Calculated properties

beta-silicon nitride, nitrogen–silicon divacancy (V_N–V_Si), on N bonded to 3 Si at 1.73 Å on average, magnetization 0 μB per cell at charge -1 and 1 μB per cell at charge -2, not the lowest-energy form at charge -1 by HISS (remark: one charge is never the lowest (negative U); this method missed its lab check) → double acceptor level (-/2-) above Ev 2.24 eV, double acceptor level (-/2-) below Ec 4.39 eV
polar orthorhombic (Pca21) Hf0.5Zr0.5O2 with La on 6.25% of the cation sites, Y on 6.25% of the cation sites and compensating vacancies on 3.12% of the O sites, stress-free, one quasi-random Hf14Zr14La2Y2O62 cell by r2SCAN+rVV10 (remark: not checked against measurements) → unit-cell parameter a 5.273 Å, b-axis lattice constant 5.097 Å, cell length c 5.149 Å
the aqueous half-reaction [MoO2F2(H2O)2] + H⁺ + e⁻ ⇌ [MoOF2(OH)(H2O)2] by LC-ωPBE-D3(BJ)/SMD//B3LYP-D4 with no outer waters (remark: the same calculation in ωB97M-V/SMD missed its lab check; the method's mean absolute error on like measurements is 0.44 V; a structure keeps a stray imaginary mode) → standard reduction potential vs. SHE 0.31 V
Si–O bond cleavage in the silicon oxynitride cluster model Si(NH2)(OH)2-OSiH3 by HF2⁻ in aqueous solution, associative attack at 1 molar etchant, with 3 more water molecules included explicitly by ωB97M-V/SMD//B3LYP-D4 (remark: this method missed its lab check; probably overstates the barrier, as another protonated group would leave first) → ΔG‡(25 °C, largest rise from reactants or any earlier minimum) 60.0 kJ mol⁻¹, base-10 logarithm of the per-bond Eyring rate in s⁻¹ at 25 °C and an etchant concentration of 1 mol L⁻¹ 2.3
SiMeCl3 adsorbed on fluorinated α-Al2O3(0001), with 15.3 bridging F per nm², molecular adsorbate, areal density 0.73 nm⁻² by RPBE-D3//r2SCAN+rVV10 (remark: not checked against measurements) → E_ads (negative for stable adsorption) -0.34 eV
InMe3 adsorbed on α-cristobalite SiO2(101) with 2.4 OSiMe3 and 2.4 OH per nm², molecular adsorbate, areal density 0.61 nm⁻² by r2SCAN+rVV10 (remark: distant slab atoms move, so it may depend on the cell's size; one of several forms of this termination) → slab deformation energy 0.35 eV, adsorbate strain energy (distortion/interaction analysis) 0.08 eV, interaction energy between the deformed adsorbate and the deformed surface -1.15 eV, nonlocal dispersion contribution to the adsorption energy -0.59 eV
Al3YN4 (Cm), boron at an interstitial site (B_i), atomically ordered alloy by DD-RSH-CAM (remark: a lower state may be missing; the guest may have taken a host atom's site; this method missed its lab check) → most positive thermodynamically stable charge state 3 e
the transition state of the gas-phase oxidative addition Ru(C6H6) + H2 → RuH2(C6H6), triplet path, step 2 of 2 by ωB97X-D3(BJ) → bond length d_H–H of the cleaving bond 1.75 Å, Mayer BO for the H-H bond that undergoes cleavage 0.08, Ru-H internuclear distance for the bond formed in going from reactants to products 1.61 Å
wurtzite CoO(0001) with 5.7 bridging OH per nm² (a model of cobalt's native oxide) versus amorphous SiO2 with 4.1 OH per nm², initial uptake of MoCl5 after the inhibitor butanethiol (100 Pa; a full layer wherever it stays), precursor gas at 10 Pa by transition-state theory on rev-vdW-DF2//r2SCAN+rVV10 (no better than guessing on published processes) (remark: this method missed its lab check on sticking probabilities; first steps on ideal surfaces, not a film's selectivity; one patch of a glass that a learned potential made; the slab has a lower form; this approach missed its lab check on selectivity; this method nearly closes the oxide's gap; uptake on SiO2 may be too low; uptake on oxidised Co is rough) → log10(rate on oxidised Co / rate on SiO2) at 250 °C -17.9, log10(rate on oxidised Co / rate on SiO2) at 400 °C -13.8
dissociative electron attachment to gas-phase Si(CF3)Cl forming CF3⁻ and SiCl by CCSD(T)//ωB97X-D3(BJ) (remark: not checked against measurements) → thermodynamic threshold (T = 0 K) 1.18 eV
amorphous InGaZnO_x (In/Ga/Zn molar ratio 1/2/1), O atom (neighbours Ga at 1.86 Å (which has 3 O), Ga at 1.89 Å (5 O), Zn at 1.93 Å (4 O); 2.48 Å from the defect) at an O vacancy (charge 0; the missing O was bonded to 2 Ga and 1 Zn; nearest metals Ga at 1.5 Å, Ga at 1.6 Å, Zn at 2.1 Å, Zn at 3.4 Å and Ga at 3.5 Å) by r2SCAN meta-GGA (remark: not checked against measurements; a learned potential made the glass; with the core hole its sign may differ) → O 1s binding energy shift without final-state effects, relative to the O average in the defect-free film -0.07 eV, initial-state O 1s core-level shift (CLS) from the same atom's binding energy in the pristine structure 0.39 eV
Heusler InPd2Y, r²SCAN geometry by r2SCAN + spin-orbit coupling + Boltzmann transport with a constant relaxation time (remark: the same calculation in r2SCAN missed its lab check on Hall coefficients for a constant mean free path; the lattice has imaginary phonons at 295 K in one or more functionals; the mean Hall coefficient's sign depends on the scattering that is assumed) → weak-field ordinary Hall coefficient at 295 K -0.018 ×10⁻¹⁰ m³/C
ZrF4(100) in the β phase, reaction ZrCl2* + F* + SiCl4(g) → ZrCl3* + SiFCl3(g) at a top Zr atom (originally bonded to 6 F), simulation cell with a 1.54 nm² cross-section parallel to the surface by r2SCAN+rVV10 (remark: not checked against measurements; a state may be metastable) → ΔE_uptake of the ligand 0.05 eV
an isolated pair of neutral P and Sc atoms, lowest electronic state found, relative to the separate atoms by scalar-relativistic MP2 (remark: not checked against measurements) → interaction energy at a separation of 1.1 Å 47.25 eV, interaction energy at a separation of 1.2 Å 29.85 eV, interaction energy at a separation of 1.4 Å 12.29 eV, interaction energy at a separation of 1.5 Å 7.440 eV, interaction energy at a separation of 1.6 Å 4.079 eV, interaction energy at a separation of 1.8 Å -0.727 eV
gaseous Ti(MeCp)F3, name: trifluoro(methylcyclopentadienyl)titanium by binary-encounter-Bethe (BEB) theory on Hartree-Fock orbitals with an ωB97M-V threshold (remark: not checked against measurements; Hartree-Fock's electronic state may differ from DFT's) → total electron ionization cross section at 10 eV 0.0551 Å², total electron ionization cross section at 12 eV 0.524 Å², total electron ionization cross section at 15 eV 1.26 Å², total electron ionization cross section at 20 eV 3.97 Å², total electron ionization cross section at 30 eV 9.46 Å², total electron ionization cross section at 50 eV 14.9 Å²
gas-phase ligand exchange Mo((CH3)3CN)2(N(CH3)2)2 + Si2H6 → MoH((CH3)3CN)2(N(CH3)2) + CH3N(CH3)SiH2SiH3 by transition-state theory with Eckart tunneling on ωB97M-V//ωB97X-D3(BJ) (remark: not checked against measurements) → log₁₀ of the second-order rate constant (cm³ molecule⁻¹ s⁻¹) in the infinite-pressure limit at 100 °C -23.1, log₁₀ of the second-order rate constant (cm³ molecule⁻¹ s⁻¹) in the infinite-pressure limit at 200 °C -21.8, log₁₀ of the second-order rate constant (cm³ molecule⁻¹ s⁻¹) in the infinite-pressure limit at 300 °C -20.9, log₁₀ of the second-order rate constant (cm³ molecule⁻¹ s⁻¹) in the infinite-pressure limit at 400 °C -20.2
dissociation step *MoO(OH)I2 → *MoOI2 + *OH on the (111) facet of Mo by harmonic transition-state theory on RPBE//rev-vdW-DF2 (remark: the barrier may be far too high, as the path may not begin at the reactant's lowest pose; only an estimate, as no saddle converged) → log10 kf(200 °C) in s⁻¹ 3.2, log10 kf(300 °C) in s⁻¹ 4.9, log10 kf(400 °C) in s⁻¹ 6.1
single gas-phase pair of neutral S and V atoms, vanadium projectile, sulfur target at rest, energies in the laboratory system, classical scattering by the repulsive branch of the lowest state identified by scalar-relativistic r2SCAN (remark: not checked against measurements) → Sn at 259 eV 382 eV Å², Sn at 777 eV 690 eV Å², Sn at 2589 eV 1090 eV Å², Sn at 7767 eV 1470 eV Å²
amorphous InGaZnO4 with a low mass density of 4.75 g cm⁻³, O atom (bonded to 1 In and 2 Ga at 1.83 to 2.29 Å), defect-free, melt-quenched sample 8 by LAK on r2SCAN geometries (remark: such values missed their lab check; a learned potential made the glass) → ¹⁷O NMR quadrupolar coupling parameter C_Q -4.68 MHz
a free-standing (010) film of 5 cation layers cut from polar orthorhombic (Pca21) HfO2, polar axis c, bare by one-shot HSE06 on r2SCAN+rVV10 orbitals and geometries (remark: not checked against measurements) → E_rel of the parent crystal (reference: bulk monoclinic P21/c) 71.9 meV per cation
CH2NH2 on W(110) by rev-vdW-DF2 → Bader charge on the adsorbate (net) -0.42 e, work function change upon adsorption at one adsorbate per 1.14 nm² -0.79 eV, ω_max of the adsorbate (harmonic) 3395 cm^-1
the gas-phase reaction WBr6 + H2O → WBr5(OH) + HBr by PBE0-D3(BJ) (remark: not checked against measurements) → molar enthalpy of reaction, Δ_rH_m, at 298 K 1.6 kJ mol⁻¹, entropy of reaction at 298 K and 1 bar 24 J/(mol K)
YCoSi2 (Cmcm), r2SCAN structure, axes c < a < b by r2SCAN meta-GGA → Sharvin conductance per unit area through the (111) plane 0.688 ×10¹⁵ S/m²
beta-gallium(III) oxide (C2/m), nitrogen incorporated on the oxygen sublattice (N_O), charge +2, spin 1/2, on the O site with 3 Ga at a mean 1.91 Å, about C1 symmetry, nucleus: N with 1 O at 1.35 Å and 2 Ga at 1.95 to 2.10 Å, part of the defect and with the most spin by HSE06 hybrid DFT → a_iso(¹⁴N) 33.4 MHz, ¹⁴N anisotropic hyperfine constant b (A∥ = a + 2b) 36.3 MHz, ¹⁴N quadrupole coupling constant e²qQ/h -5.15 MHz, EFG asymmetry parameter η 0.83, net spin within the atom's Voronoi cell 0.691 electrons, net s-electron spin within the atom's projector augmented-wave sphere 0.020 electrons